Calculated properties

The reaction O-H* + Ru(tmm)(CO)3 → O-Ru(CO)3(tmm·H)* (Ru(tmm)(CO)3 = tricarbonyl(trimethylenemethane)ruthenium) at a full inhibitor layer of (dimethylamino)trimethylsilane (bound by SiMe3(NMe2) + H* → SiC3H9* + C2H7N; 2.8 per nm²), less one molecule per cell, on amorphous SiO2 with 4.1 OH per nm² (1.45 nm² cell) was studied in ωB97M-V//r2SCAN+rVV10 (remark: not checked against measurements; one patch of a glass that a learned potential made; the slab has a lower form), where its transition-state energy (relative to the separated reactants) equals 0.99 eV, its activation barrier (from the adsorbed state) equals 1.71 eV, its shift of the transition-state energy by the inhibitor (inhibited less uninhibited surface, each at its best site) equals 0.86 eV and its reaction energy (from the separated reactants to the adsorbed products) equals -0.35 eV. A Ga atom (bonded to 5 O; 3.94 Å from the defect) at an O vacancy holding one H (charge -1; as H on metal; the missing O was bonded to 2 In, 1 Ga and 1 Zn; nearest metals Ga at 1.8 Å, In at 1.9 Å, Zn at 2.6 Å, In at 3.0 Å and Ga at 3.6 Å) in In-Ga-Zn oxide (amorphous, 1:3:2 metal atomic ratio) was studied in r²SCAN (remark: not checked against measurements; a learned potential made the glass; it may ionize in a larger cell; metals trap two of the electrons, and in HSE06 such forms are almost never as stable as charge +1; without the cell's charged background, about 0.2 eV higher per unit of positive charge; with the core hole its sign may differ), where its initial-state Ga 1s binding-energy shift (relative to its element's mean in the defect-free film) equals -0.71 eV and its initial-state Ga 1s binding-energy shift (relative to the same atom without the defect) equals -0.19 eV. SiMe3(NMe2) adsorbed on Si(111), with one CH3 on each top Si atom (coverage 0.87 per nm², intact) was studied in RPBE-D3//r2SCAN+rVV10 (remark: not checked against measurements), where its adsorption energy (negative if bound) equals -0.41 eV. the gas-phase reaction Al(CH3CH(CH3)O)(CH3)2 + Si(NH2)4 → Al(CH3)2(NH2) + Si(NH2)3(OCH(CH3)2) (second reactant: a molecular model of an amino group; surface modeled: silicon nitride) was studied in CCSD(T)//ωB97X-D3(BJ) (remark: not checked against measurements; the pair has a much lower bound form, so the molecule may stay on the site instead), where its reaction enthalpy at 298 K equals -4.4 kJ/mol. Within rev-vdW-DF2//r2SCAN+rVV10, the reaction 1/2 Cl2(g) → Cl(surface) on Cl adsorbed on clean cubic TaN(100), coverage 10.4 nm⁻² (periodic surface cell, 0.77 nm² in area) (remark: not checked against measurements; a rebuilt layer, which a real surface needn't reach; r2SCAN+rVV10's magnetism here may be an artefact; the slab may be too thin; the starting surface has a lower form) is found to have a mean reaction energy (from zero up to this coverage) of -2.34 eV and a mean reaction energy (from 7.8 per nm² up to this coverage) of -1.77 eV. Within r²SCAN, the Σ29 (423)[11-2] symmetric tilt grain boundary in CsCl-type RhAl (remark: not checked against measurements) is found to have a work of separation of 3.10 J/m². The reaction Br(g) → Br(surface) on Br/Ru(0001) with 5.3 Br atoms nm⁻² adsorbed on the originally clean surface (periodic surface cell, 0.76 nm² in area) was studied in RPBE//r2SCAN+rVV10 (remark: r2SCAN+rVV10 missed its lab check), where its mean reaction energy (from zero up to this coverage) equals -3.06 eV. α-PbO2-type TiO2 co-doped with 1 Mg on Ti sites and 2 F on O sites in 16 formula units (stress-free, lowest-energy arrangement identified) was studied in LDA (remark: the same calculation in r2SCAN+rVV10 missed its lab check; these methods wrongly put other TiO2 phases below rutile; the α-PbO2-type cell's phonons weren't tested), where its energy relative to the rutile phase equals -20.7 meV per formula unit. a single Cu adatom on Rh_1ML/Cu(111) (pseudomorphic) was studied in transition-state theory on r2SCAN+rVV10 with PBEsol's prefactor (remark: not checked against measurements; the slab's magnetism may be an artefact; the added element's arrangement is assumed; only a scale, as the barrier is under 3 kT), where its rate per path of hopping in the easiest direction (25 °C) equals 1.8e+11 s⁻¹, its rate per path of hopping in the easiest direction (100 °C) equals 2.9e+11 s⁻¹, its rate per path of hopping in the easiest direction (250 °C) equals 5.1e+11 s⁻¹ and its rate per path of hopping in the easiest direction (400 °C) equals 6.9e+11 s⁻¹. A Cu_Si center in 4H-silicon carbide (Wyckoff 2b site, 4-fold coordinated by C, mean neighbour distance 1.89 Å) was studied in HSE06 (remark: this method missed its lab check on levels), where its emission width at 300 K (electron capture at charge 0) equals 0.36 eV. a substitutional Si impurity at a lattice site 2.2 Å beneath the (110) surface of W was studied in BEEF-vdW on rescaled rev-vdW-DF2 geometries (remark: the same calculation in rev-vdW-DF2 missed its lab check on pure metals), where its substitution energy (Si taken from solid Si, W returned to solid W) equals 0.66 eV and its segregation energy (from the like site 4.4 Å deep, negative if this site is favored) equals 0.13 eV. L21 AgAuZn2 (structure optimized with r2SCAN) was studied in HSE06 + Boltzmann transport with a constant mean free path (remark: not checked against measurements), where its transverse orbital magnetoresistance Δρ/ρ (averaged over three axes, with field times mean free path at 100 T nm) equals 0.58 %, its transverse orbital magnetoresistance Δρ/ρ (averaged over three axes, with field times mean free path at 1000 T nm) equals 19 %, its longitudinal orbital magnetoresistance Δρ/ρ (averaged over three axes, with field times mean free path at 100 T nm) equals 0.24 % and its longitudinal orbital magnetoresistance Δρ/ρ (averaged over three axes, with field times mean free path at 1000 T nm) equals 9.2 %. Within r2SCAN-D4//ωB97X-D3(BJ), the reaction W(PF3)(g) + e⁻ → W(g) + PF3⁺(g) + 2e⁻ (remark: not checked against measurements; includes a large, rough spin-orbit shift; a ground state's spin is unsure) is found to have a thermochemical threshold energy at 0 K of 12.10 eV. Within r²SCAN, Li2Pt (#191) (remark: not checked against measurements; the phonons aren't converged; the lattice has imaginary phonons at 295 K in one or more functionals) is found to have a product ρλ of resistivity and mean free path (constant mean free path, along a) of 26.2 ×10⁻¹⁶ Ω m², a product ρλ of resistivity and mean free path (constant mean free path, along c) of 6.71 ×10⁻¹⁶ Ω m² and a product ρλ of resistivity and mean free path (constant mean free path, averaged over directions) of 13.3 ×10⁻¹⁶ Ω m². Within r²SCAN, a B_i center in rock salt magnesium oxide (charge state +3) is found to have a distance from B to O (the 4 nearest O) of 1.49 Å, a stretching force constant between B and O (the 4 nearest O) of 8.3 eV/Å², a distance from B to Mg (the 4 nearest Mg) of 2.17 Å and a stretching force constant between B and Mg (the 4 nearest Mg) of 8.5 eV/Å². the isolated neutral Ca–Cu diatomic system (lowest-energy electronic solution found, vs. two non-interacting atoms) was studied in scalar-relativistic r2SCAN (remark: not checked against measurements), where its interaction energy (1.8 Å apart) equals 0.951 eV, its interaction energy (2 Å apart) equals -0.595 eV and its interaction energy (2.2 Å apart) equals -1.383 eV. Within optB88-vdW//rev-vdW-DF2, the reaction Al(C2H5)3* + IrF6* → Al(C2H5)3F* + IrF5* on Al/Ir-terminated IrAl(110) (remark: this method puts whole depositions too far uphill; a bond is so stretched that an adsorbate may be little more than its pieces; the surface itself rearranges) is found to have a reaction energy (each species adsorbed separately) of -2.55 eV. Within a collision-limit estimate on CCSD(T)//PBE0-D3(BJ), the gas-phase reaction BFCl2 → BFCl + Cl (remark: not checked against measurements) is found to have a log10 of an upper bound on the high-pressure rate constant in s⁻¹ (200 °C) of -37.6, a log10 of an upper bound on the high-pressure rate constant in s⁻¹ (300 °C) of -28.0 and a log10 of an upper bound on the high-pressure rate constant in s⁻¹ (400 °C) of -21.3. the SiH2F2_ads → SiH2F_ads + F_ads step on the Ru/Si-terminated surface of CsCl-type RuSi(110) was studied in harmonic transition-state theory on r2SCAN+rVV10//rev-vdW-DF2 (remark: the same calculation in rev-vdW-DF2 missed its lab check on barriers; it probably has a faster way to split), where its log10 of the forward rate constant in s⁻¹ (200 °C) equals -0.8, its log10 of the forward rate constant in s⁻¹ (300 °C) equals 1.6, its log10 of the forward rate constant in s⁻¹ (400 °C) equals 3.3, its log10 of the backward rate constant in s⁻¹ (300 °C, per site at unit coverages) equals 9.5 and its log10 of the reaction probability per collision from the gas (300 °C) equals 0.0. Within ωB97M-V/SMD//B3LYP-D4, TS1 for H3PO4-assisted Si–N hydrolysis of Si(NH2)3-NHSiH3 (Si3N4 cluster model) in water (3 further explicit waters, etchant at 1 mol/L, associative path; at this point: Si-O forms) is found to have a Si-N Wiberg bond order (bond to the leaving group) of 0.79, an intrinsic atomic orbital charge on the central Si of 1.74 e, an intrinsic atomic orbital charge on the leaving N of -1.19 e and a Si-O Wiberg bond order (forming bond) of 0.16. Within scalar-relativistic ωB97M-V, the isolated neutral Pd–Xe diatomic system (lowest-lying state found, central collision (b = 0), energy in the centre-of-mass frame) (remark: not checked against measurements) is found to have a distance of closest approach (at 1000 eV) of 0.725 Å and a distance of closest approach (at 3000 eV) of 0.523 Å. Within ωB97M-V//r2SCAN+rVV10, the etch reaction ZrF4(s) + 3 HI(g) → ZrFI3(g) + 3 HF(g) of ZrF4 (bulk) (C2/c) (remark: only r2SCAN+rVV10 has a lab check's verdict) is found to have an overall reaction energy per atom removed of 3.68 eV. Within B2GP-PLYP-D3(BJ)//ωB97X-D3(BJ), WOBr2 → WOBr + Br (gas phase) (remark: not checked against measurements; a ground state's spin is unsure) is found to have a bond dissociation energy at 0 K of 4.16 eV. the second transition state in the aqueous cleavage of the Si-N bond of Si(OH)3-NHSiH3 (a cluster model of silicon nitride) by F⁻ (1 further explicit water, etchant at 1 mol/L, associative path; at this point: H transfer) was studied in B3LYP-D4/C-PCM, where its Si-N distance (bond to the leaving group) equals 1.934 Å and its magnitude of the imaginary frequency equals 720 cm-1. an isolated Zn atom on suspended single-layer h-BN containing a hexavacancy (one hexagonal ring removed) was studied in HSE06+rVV10 on r2SCAN+rVV10 geometries (remark: the same calculation in r2SCAN+rVV10 missed its lab check), where its binding energy (at its deepest site, against the free atom, positive if bound) equals 2.44 eV and its energy relative to an adatom on the pristine sheet (at its deepest site) equals -2.30 eV. Within r²SCAN, a Zn atom (bonded to 4 O; 3.22 Å from the defect) at interstitial H (charge +1; as a hydroxyl; nearest metals Ga at 2.4 Å, Zn at 2.5 Å, Zn at 2.6 Å, Zn at 2.8 Å and Ga at 2.9 Å) in In-Ga-Zn oxide (amorphous, 1:1:2 metal atomic ratio) (remark: such values missed their lab check; a learned potential made the glass; the sign means little, as η is near 1) is found to have a quadrupole coupling C_Q of ⁶⁷Zn of -15.5 MHz and a field-gradient asymmetry η of 0.98. interstitial hydrogen in amorphous gallium zinc oxide (Ga:Zn = 1:1) (charge -1, hydroxyl configuration, O coordinated to Ga at 1.87 Å and Zn at 2.10 Å, second-nearest O to H at 2.33 Å) was studied in r²SCAN (remark: a learned potential made the glass; this method's wavenumbers just missed their lab check), where its harmonic O-H stretch wavenumber equals 3814 cm-1, its O-H bond length equals 0.961 Å and its Bader charge of H equals 0.58 e. Within rev-vdW-DF2, tungsten ad-atom on a single freestanding sheet of 2H-phase WSe2 (remark: the same atoms are lower as another defect; not checked against measurements) is found to have a formation energy when neutral (from bcc W) of 6.09 eV, a formation energy when neutral (W-rich) of 6.09 eV and a formation energy when neutral (Se-rich) of 7.57 eV. A Cr_Si center in zinc blende Si0.5Ge0.5 (alloy with ordered site occupancy, spin-only moment 2 μ_B at charge state 0, 3 μ_B at charge state -1) was studied in HSE06 (remark: may be a broken-symmetry spin state; such energies were too low in their lab check), where its vertical emission energy if radiative (electron capture at charge 0) equals 0.33 eV, its vertical photoionization energy (electron release from charge -1) equals 0.60 eV, its vertical emission energy if radiative (hole capture at charge -1) equals 0.49 eV and its vertical photoionization energy (hole release from charge 0) equals 0.76 eV. Within r2SCAN+rVV10, single Fe atom on freestanding monolayer 1H-WSe2 with one W and three adjacent Se atoms removed from the upper face (adsorption site on approach from below) (remark: this method missed its lab check) is found to have a height above the sheet's mid-plane of -0.21 Å. H-H bond scission in adsorbed H2 to give 2 H* on Mo(110) precovered by 8.0 O nm⁻² (slab area 1.12 × 10⁻¹⁴ cm² per cell) was studied in optB88-vdW//rev-vdW-DF2 (remark: the same calculation in rev-vdW-DF2 missed its lab check on clean surfaces' barriers; getting through the layer probably has a higher barrier), where its activation barrier from the adsorbed reactant equals 0.06 eV, its reverse activation barrier from the separately adsorbed products equals 0.78 eV and its energy of the transition state relative to the gas-phase reactant equals -0.04 eV. a free-standing (101) film of 8 cation layers cut from monoclinic (P21/c) Hf0.5Zr0.5O2 (Hf and Zr in alternate planes, bare) was studied in r2SCAN+rVV10 (remark: not checked against measurements), where its spacing between cation layers 1 and 2 (counted from the surface, mean of both faces) equals 1.236 Å, its spacing between cation layers 2 and 3 (counted from the surface, mean of both faces) equals 1.970 Å, its spacing between cation layers 3 and 4 (counted from the surface, mean of both faces) equals 1.611 Å and its spacing between cation layers 4 and 5 (counted from the surface, mean of both faces) equals 1.743 Å.